HSE06 on r2SCAN geometries gives an O atom (bonded to 2 In, 1 Ga and 1 Zn; 3.54 Å from the defect) at an O vacancy holding one H (charge +1; as H on metal; the missing O was bonded to 2 In and 1 Zn; nearest metals In at 1.9 Å, In at 2.0 Å, In at 3.2 Å, Zn at 3.4 Å and In at 3.4 Å) in amorphous InGaZnO4 of low density (5.53 g/cm³) (remark: such values missed their lab check; a learned potential made the glass; includes a lasting rearrangement of the glass) a C_Q (e²qQ/h) of ¹⁷O of 2.23 MHz.